Calculated properties

Within optB88-vdW//rev-vdW-DF2, Al(CH3)ClF(ads) → Al(CH3)Cl(ads) + F(ads) on Al-terminated RuAl(100) (remark: this method puts whole depositions too far uphill) is found to have a reaction energy at infinite separation of the adsorbed species of 0.73 eV.
Within r2SCAN+rVV10, the band of the antisymmetric Si-O stretch of O bonded to two Si (one mode per cell) at the reacting site after the step O-SiH2I* + H2O → O-SiH2(OH)* + HI (earlier: SiH2I2 binds at O-H and loses I as HI) on hydroxylated (101) face of α-cristobalite SiO2 with 4.9 OH nm⁻² present as single silanols (1.6 nm² cell) (remark: the product may have lower forms) is found to have an average length of the bonds undergoing the stretching vibration of 1.610 angstrom and a k∥ (Cartesian, interatomic, along the bond) of 27.7 eV/Å².
Within HSE06 ΔSCF on r2SCAN+rVV10 geometries, a surface O atom (bonded to H and Si, and to Hf of the adsorbate; 0.1 Å below the adsorbate-free surface's top heavy atom; one of 2 alike) beside the adsorbed product of the step O-H* + HfCl4 → O-HfCl3* + HCl on silicon (111) surface with one OH bonded to every outermost atom (coverage 0.87 per nm²) (remark: its lab check passed, but had no case like this; an idealized termination; the product may have lower forms) is found to have an O 1s BE (vs. E_vac of the adsorbate-free surface, one-point calibration to experiment) of 537.22 eV.
The etch step *MoBr + *Br → MoBr2(g) (the Mo is an adatom, and takes Br from the terrace) on Mo(110) with a terrace Br coverage of 0.9 nm⁻² (1.12 nm² cell) was studied in rev-vdW-DF2//r2SCAN+rVV10 (remark: not checked against measurements; the open-shell product is less sure), where its desorption energy of the gaseous product from its lowest adsorbed form found equals 6.18 eV.